{"formula": "substitutional Cl at the Ir site of the Σ5 (310)[001] symmetric tilt grain boundary in CsCl-type IrAl", "case": "one impurity atom per 0.85 nm²", "xc": "RPBE", "remark": "not checked against measurements", "solute binding energy at the most stable site relative to a substitutional site in bulk IrAl, negative if bound [eV]": -1.72}